Computed values

| crystal | case | functional | remark | max. O displacement from ideal site [angstrom] |
|---|---|---|---|---|
| Ruddlesden-Popper Sr3Ti2O7 with 2 Pb for Sr in 2 formula units | lowest arrangement found, stress-free, space group P-1 | r2SCAN+rVV10 | not checked against measurements | 0.35 |